Calculated properties

Calculations on Tl2YbP2S7 (C2/m) with r2SCAN+rVV10 yield a nearest neighbours (P–S) of 2.00 Å, a nearest neighbours (Yb–S) of 2.74 Å and a nearest neighbours (Tl–S) of 3.03 Å.

Calculations on K2TlYF6 (R3) with r2SCAN yield an electrons per atom (filled shells, Y 4d) of 1.0, a band centre from the valence band top (filled shells, Y 4d) of -2.79 eV, an electrons per atom (filled shells, F 2p) of 5.7 and a band centre from the valence band top (filled shells, F 2p) of -2.22 eV.

With HSE06, we obtain for the thallium barium iron bromide TlBaFe2Br8 (P1) a sizes of the largest moments within atomic spheres (Fe) of 3.91 μB and a sizes of the largest moments within atomic spheres (Br) of 0.16 μB.

Calculations on SrYPt2Ga2 (P-3m1) with r2SCAN yield a mean Bader basin volume (Sr) of 19.6 Å³, a mean Bader basin volume (Y) of 14.3 Å³, a mean Bader basin volume (Pt) of 30.0 Å³ and a mean Bader basin volume (Ga) of 19.0 Å³.